Computed values

crystal  space group  system  theory  remark  result
Sc5NiAg4  P4/mmm  (110) slab, 4.6 Å film  r²SCAN  -  density of states within about 0.2 eV of the Fermi energy 1.000 states/eV per atom
PtBi2Se  R-3m  (11-20) slab, 7.9 Å film  r²SCAN+SOC  -  density of states within about 0.2 eV of the Fermi energy 0.558 states/eV per atom
ScAuZnIn  F-43m  (110) surface, 11.7 Å film  HISS+SOC  -  density of states within about 0.2 eV of the Fermi energy 0.300 states/eV per atom
Pd2In  Pnma  (001) slab, 4.1 Å film  HSE  -  density of states within about 0.2 eV of the Fermi energy 0.360 states/eV per atom
LaNiCu2  R3m  (11-20) slab, 4.1 Å film  vdW-DF3-opt1  -  density of states within about 0.2 eV of the Fermi energy 0.602 states/eV per atom
LuLaO2  R-3m  (11-20) slab, 6.7 Å film  SG4  -  density of states within about 0.2 eV of the Fermi energy 0.549 states/eV per atom
YCu3Ga2  P63/mmc  (10-10) slab, 10.6 Å film  GGA-PBEsol  -  density of states within about 0.2 eV of the Fermi energy 0.483 states/eV per atom
Zr2PtSi2Ge  -  (100) film, about 8 Å thick (on the ordered crystal's own axes)  SG4  -  density of states within about 0.2 eV of the Fermi energy 0.555 states/eV per atom
Mg2NiSi  P63/mmc  (11-20) slab, 4.1 Å film  MS-PBEl  -  density of states within about 0.2 eV of the Fermi energy 0.491 states/eV per atom
K2NaZnF6  -  (110) surface slab, about 9 Å thick, with Cl for the outermost F  HSE  -  density of states within about 0.2 eV of the Fermi energy 0.097 states/eV per atom
Ba5Ca  -  (10-10) surface slab, about 13 Å thick ({11-20} on the underlying hexagonal axes)  r²SCAN  doubtful: the cells may differ in a second way, such as a distortion that only some of them made, so their differences needn't come from the stated change  density of states within about 0.2 eV of the Fermi energy 1.492 states/eV per atom
WIr3  Pm-3m  -  HSEsol  -  density of states within about 0.2 eV of the Fermi energy 0.515 states/eV per atom; average v_F 5.686 10⁵ m/s
Ti3RhZn2  P4mm  (110) slab, 4.4 Å film  GGA-PBEsol  -  density of states within about 0.2 eV of the Fermi energy 1.226 states/eV per atom
CaFeNiSi2  I-4m2  (100) slab, 5.8 Å film  GGA-PBEsol  -  density of states within about 0.2 eV of the Fermi energy 0.617 states/eV per atom; spin polarisation in the vicinity of the Fermi level -21.09 %; max. atomic spin moment m_s 1.692 μ_B
NbCoP  Pnma  (010) slab, 5.4 Å film  r²SCAN+rVV10  -  density of states within about 0.2 eV of the Fermi energy 0.914 states/eV per atom
IrAl6Si2  P-62m  -  r²SCAN  -  density of states within about 0.2 eV of the Fermi energy 0.182 states/eV per atom
SrAuBi  P-6m2  -  r²SCAN+D3(BJ)-ATM  -  density of states within about 0.2 eV of the Fermi energy 0.224 states/eV per atom; average v_F 3.971 10⁵ m/s
MnFe8  I4/mmm  (110) slab, 11.8 Å film  SOGGA  -  density of states within about 0.2 eV of the Fermi energy 1.145 states/eV per atom; spin polarisation in the vicinity of the Fermi level 28.71 %; max. atomic spin moment m_s 2.402 μ_B
Ti3Te2  I4/mmm  two-dimensional structure, 2 layers  HSE06+D3(BJ)  -  density of states within about 0.2 eV of the Fermi energy 0.453 states/eV per atom
Ru2Co3  -  (001) surface slab, about 13 Å thick ({110} on the underlying cubic axes), with Ir for the outermost Ru  v2-sregTM  -  density of states within about 0.2 eV of the Fermi energy 1.322 states/eV per atom; spin polarisation in the vicinity of the Fermi level -30.03 %; max. atomic spin moment m_s 1.766 μ_B
CoPd2Ni5  Immm  -  r²SCAN+rVV10  -  density of states within about 0.2 eV of the Fermi energy 0.955 states/eV per atom; spin polarisation in the vicinity of the Fermi level -68.87 %; max. atomic spin moment m_s 2.055 μ_B
Zr5Ru  C2/m  -  r²SCAN+SOC  -  density of states within about 0.2 eV of the Fermi energy 1.139 states/eV per atom
HfTa2C2  Immm  (010) slab, 4.3 Å film  WC  -  density of states within about 0.2 eV of the Fermi energy 0.624 states/eV per atom
LaAuCuGa2  P4/nmm  (110) slab, 6.5 Å film  r²SCAN+rVV10  -  density of states within about 0.2 eV of the Fermi energy 0.796 states/eV per atom
La2ZnIn  P4/mmm  (110) slab, 13.3 Å film  r²SCAN+SOC  -  density of states within about 0.2 eV of the Fermi energy 0.989 states/eV per atom
hexagonal rhodium monoboride  -  -  r²SCAN+rVV10  -  density of states within about 0.2 eV of the Fermi energy 0.125 states/eV per atom
Y5CuGa4  P4/mmm  (101) slab, 6.8 Å film  HISS  -  density of states within about 0.2 eV of the Fermi energy 0.485 states/eV per atom
Cu3Si  -  (0001) film, about 8 Å thick, with Pd for the outermost Cu  r²SCAN  doubtful  density of states within about 0.2 eV of the Fermi energy 0.409 states/eV per atom
ordered Hf0.5Ti0.5VO4  -  (100) surface slab, about 10 Å thick (on the ordered crystal's own axes)  GGA-PBEsol  -  density of states within about 0.2 eV of the Fermi energy 0.292 states/eV per atom; spin polarisation in the vicinity of the Fermi level 95.94 %; max. atomic spin moment m_s 0.908 μ_B
Sr6InAl  I4/mmm  (100) surface, 11.4 Å film  r²SCAN  -  density of states within about 0.2 eV of the Fermi energy 0.907 states/eV per atom
Ni2AuCu  I-4m2  (100) surface, 7.3 Å film  LDA  -  density of states within about 0.2 eV of the Fermi energy 1.364 states/eV per atom; spin polarisation in the vicinity of the Fermi level -68.64 %; max. atomic spin moment m_s 0.549 μ_B
ordered Sb2Se0.5Te2.5  Imm2  (100) slab, 6.5 Å film  SCAN+rVV10  -  density of states within about 0.2 eV of the Fermi energy 0.397 states/eV per atom